| crystal | symmetry | case | functional | remark | result | observed |
|---|---|---|---|---|---|---|
| CsReN2F2 | C2/c | -1% [100] uniaxial strain | GGA-PBEsol | - | largest N–ligand distance in the first coordination shell 1.743 Å; mean transverse normal strain 0.258 % | - |
| ZrTiS4 | P-3m1 | under biaxial strain of +1.2% in the (0001) plane | PBE+D3(BJ) | - | length of lattice vector a 3.551 Å; c 11.17 Å; mass density 3.638 g cm⁻³; average nearest-neighbor distance ⟨dNN⟩ 2.497 Å; shortest S–neighbor distance in the first coordination shell 2.453 Å; largest S–ligand distance in the first coordination shell 2.540 Å | - |
| Ba2CaReS6 | I4/m | -1% uniaxial strain along [001] | GGA-PBEsol | - | mean transverse normal strain 0.359 % | - |
| Bi3SbTe6 | - | nanosheet | PBE+D3(BJ) | doubtful | electron affinity 3.56 eV | - |
| GeSiO4 | P21 | (001) biaxial strain, ε∥ = -1.5%, ε⊥ = 0 | GGA-PBEsol | - | energy relative to the unstrained structure 0.993 meV atom⁻¹; mean in-plane normal stress in the tension-positive convention -0.744 GPa | - |
| HfZr2TiO8 | Amm2 | external pressure of 12 GPa | GGA-PBE | - | volume 10.5 Å³/atom | - |
| anti-NiAs-type NbN | - | +3% strain along [0001], no Poisson relaxation | GGA-PBEsol | - | lowest zone-centre optic mode frequency (negative when imaginary) 171.5 cm⁻¹ | - |
| SnHfS3 | Pnma | -3% strain along [010], no Poisson relaxation | GGA-PBEsol | - | energy relative to the unstrained structure 7.931 meV atom⁻¹; tension-positive uniaxial stress -3.635 GPa | - |
| anatase TiO2 | I41/amd | -1.5% biaxial strain in the (001) plane | GGA-PBEsol | - | length of lattice vector a 3.717 Å; c 9.799 Å; mass density 3.919 g cm⁻³; average nearest-neighbor distance ⟨dNN⟩ 1.911 Å; shortest O–neighbor distance in the first coordination shell 1.911 Å; largest O–ligand distance in the first coordination shell 2.003 Å | unstrained TiO2 (anatase, I41/amd): a = 3.785, c = 9.514 Å, density 3.9 g/cm³ (specific gravity) |
| Na2TaNbO6 | R3 | under biaxial strain of +2% in the (0001) plane | AM05 | doubtful | directional harmonic mean hole mass ⟨1/mh*⟩⁻¹ 3.455 m_e | - |
| Tl2CS | R-3m | - | PET-MAD-S 1.6 (machine-learned potential) | - | incompressibility 83 GPa | - |
| Sc2InN3 | C2/m | under biaxial strain of +2.4% in the (001) plane | GGA-PBE | - | largest In–ligand distance in the first coordination shell 2.401 Å; strain perpendicular to the (001) plane -1.706 % | - |
| ZrSn3Se8 | P-3m1 | - | rVV10 | - | incompressibility 34 GPa | - |
| full-Heusler MnCo2Si | - | external pressure of 7.5 GPa | GGA-PBEsol | - | length of lattice vector a 5.507 Å; mass density 7.990 g cm⁻³; average nearest-neighbor distance ⟨dNN⟩ 2.385 Å; shortest Mn–neighbor distance in the first coordination shell 2.385 Å; largest Mn–ligand distance in the first coordination shell 2.385 Å; change in cell volume -2.827 % | MnCo2Si (Fm-3m) at ambient pressure: a = 5.654 Å (bulk) |
| BaLaBi2Sb2 | Cm | - | AM05 | - | density of states within about 0.2 eV of the Fermi energy 0.633 states/eV per atom | - |
| CdZnS2 | P3m1 | under biaxial strain of +3% in the (10-10) plane | HSE06@PBE | - | calculated direct gap Eg,dir 2.027 eV | - |
| rock-salt PbSe | Fm-3m | - | GW (G0W0@PBEsol) | - | calculated direct gap Eg,dir 0.703 eV | smallest direct gap 0.29 eV (rocksalt, 300 K) |
| Hg2SSe | P3m1 | - | revPBE+D3(BJ) | without LO-TO splitting | highest phonon wavenumber at q = 0 (without LO–TO splitting) 243 cm⁻¹ | - |
| GaAs | - | - | Tersoff (force field) | - | Voigt–Reuss–Hill shear modulus 38.61 GPa; isotropic Young's modulus in the Voigt–Reuss–Hill (VRH) scheme 98.58 GPa; energy relative to wurtzite 0.00 meV atom⁻¹; ν (Hill average) 0.277; estimated Vickers hardness (empirical correlation) 5.831 GPa; aggregate compressional wave velocity VP 4.848 km/s | shear modulus 47 GPa (polycrystal, 298 K), Young's modulus 119 GPa (single crystal), Poisson's ratio 0.24, Knoop hardness 750 kgf/mm² (300 K), longitudinal speed of sound 5.2 km/s (293 K) |
| HfZrVN3 | P3m1 | -1.6% biaxial strain in the (0001) plane | PET-OMat-S (machine-learned potential) | - | energy relative to the unstrained structure 6.557 meV atom⁻¹; mean in-plane normal stress in the tension-positive convention -5.927 GPa | - |
| PtCoNi2Ge2Si2 | Pm | - | GGA-PBEsol | - | volume 13.1 Å³/atom | - |
| TaMoSe3Te | P3m1 | - | vdW-DF-cx | - | volume 22.2 Å³/atom | - |
| ZnO | F-43m | under biaxial strain of -1% in the (111) plane | GGA-PBE | - | energy relative to the unstrained structure 1.803 meV atom⁻¹; mean in-plane normal stress in the tension-positive convention -2.361 GPa | - |
| TiNiTe4 | P2/m | - | GGA-PBEsol | - | volume 24.2 Å³/atom | - |
| Nb | - | - | GFN1-xTB (tight binding) | - | aggregate compressional wave velocity VP 4.265 km/s; polycrystalline transverse sound velocity 2.110 km/s; Debye temperature ΘD from the average sound velocity 263.8 K | longitudinal speed of sound 5100 m/s (bcc, 293 K), transverse speed of sound 2.11 km/s (ultrasonic), Debye temperature 275 K (bcc, 298 K) |
| Nb3Fe8Ga | P3m1 | - | GGA-PBE | - | length of lattice vector a 4.785 Å; c 7.805 Å | - |
| Hg4S3Te | Cm | - | PET-MAD-S 1.6 (machine-learned potential) | - | volume 28.3 Å³/atom | - |
| ScSbSe2Te | - | sheet | PET-OMat-S+D3(BJ) (machine-learned potential) | without LO-TO splitting | highest phonon wavenumber at q = 0 (without LO–TO splitting) 259 cm⁻¹ | - |
| CaTe | P63/mmc | - | GGA-PBEsol | without LO-TO splitting | highest phonon wavenumber at q = 0 (without LO–TO splitting) 179 cm⁻¹ | - |
| CdSiN2 | R3m | - | GGA-PBE | doubtful: it includes the strain energy of another functional's geometry | formation enthalpy -0.03 eV per atom | - |
| Hg2Zn2Se3Te | Pm | - | GGA-PBEsol | - | mass density 6.914 g cm⁻³; average nearest-neighbor distance ⟨dNN⟩ 2.518 Å; length of lattice vector a 6.965 Å; b-axis length 4.225 Å; c 7.316 Å; conventional unit cell angle β 90.04 degrees | - |
| CdI2-type MgI2 | - | under biaxial strain of -1.2% in the (0001) plane | CHGNet 0.3.0+D3(BJ) (machine-learned potential) | without LO-TO splitting | highest phonon wavenumber at q = 0 (without LO–TO splitting) 210 cm⁻¹ | - |